Computed values

compound	symmetry	theory	V/N [A^3/atom]
TiMoCN	R3m, rhombohedral	DFT (r2SCAN)	10.0